[HSE06+D3(BJ)] CCl2F2 (space group Fdd2), under 3 GPa: calculated energy gap = 7.3 eV
[LAK] YZnAsO (space group P4/nmm) (remark: doubtful: it includes the strain energy of another functional's geometry): ΔE_f = -2.0 eV atom⁻¹